Simulation summary

Formula, Space group, Theory, Remark, Result
ScPd7P2, "I4/mmm, tetragonal", DFT-r2SCAN, -, elastic tensor component C11 236 GPa; elastic tensor component C12 154 GPa; elastic tensor component C13 119 GPa; elastic tensor component C33 266 GPa; elastic tensor component C44 55.8 GPa; elastic tensor component C66 46.6 GPa
BaY2Si6, "P6/mmm, hexagonal", DFT-r2SCAN, -, atomic volume 21.1 Å3/atom
Au3In2Sb, "Cmcm, orthorhombic", DFT-r2SCAN, -, Fermi-level DOS projected onto Au 5d orbitals (per eV per Au atom) 0.080; Fermi-level DOS projected onto In 5s orbitals (per eV per In atom) 0.11; Fermi-level DOS projected onto In 5p orbitals (per eV per In atom) 0.35; Fermi-level DOS projected onto Sb 5s orbitals (per eV per Sb atom) 0.070; Fermi-level DOS projected onto Sb 5p orbitals (per eV per Sb atom) 0.40
Y2BiSbO8, "Cmmm, orthorhombic", DFT-r2SCAN, -, 4d orbital population per Y atom (occupied states) 1.1; normalized first moment of the occupied Y 4d projected density of states about the VBM -2.58 eV; 6s orbital population per Bi atom (occupied states) 1.0; normalized first moment of the occupied Bi 6s projected density of states about the VBM -9.06 eV; 6p orbital population per Bi atom (occupied states) 1.1; normalized first moment of the occupied Bi 6p projected density of states about the VBM -4.12 eV
TlInO2, "R-3m, rhombohedral", r2SCAN + spin-orbit coupling, -, spin splitting of the valence band 0.00 meV; k-linear spin-splitting coefficient of the valence band 0.00 eV Å; conduction-electron spin splitting 0.00 meV; k-linear conduction-band spin-splitting coefficient 0.00 eV Å
Pd8Zn, I4/mmm, DFT-r2SCAN, "metallic, and in good metals electrons carry most of the heat", Pugh ratio (K/G) 3.66; longitudinal speed of sound 4.63 km s⁻¹; vt 2.07 km s⁻¹; average sound velocity 2.34 km s⁻¹; ΘD 284 K; glass limit of κ_lat 0.81 W/(m K)
Sr6Zn2Bi, Immm, DFT-r2SCAN, -, DOS spin polarization at EF -2 %
Li6NBr3, "Fm-3m, cubic", DFT-r2SCAN, -, effective mass of electrons 0.37 m_e